Calculated properties

V_O + NH complex near the a-SiO₂/a-InGaZnO₄ interface, in the amorphous InGaZnO₄, 2.2 Å away from interface 1 / HISS (remark: one site in one model; a metastable level in HSE06; the same calculation in HSE06 missed its lab check) / (+1/0) charge transition level above the a-InGaZnO₄ VBM: 1.21 eV